Calculated properties

When a surface Zr atom (bonded to 6 O, and to S of the adsorbate; 1.1 Å below the adsorbate-free surface's top heavy atom) beside intact adsorbed MeSH on ZrO2(-111) (monoclinic, clean surface) (coverage 0.75 per nm²) is calculated with r²SCAN+rVV10 (remark: at best metastable, as a reacted form is lower), the shortest Zr-O bond distance is 2.09 angstrom, the d_max(Zr–O) is 2.29 angstrom and the substrate–adsorbate bond distance d(Zr–S) is 2.81 angstrom.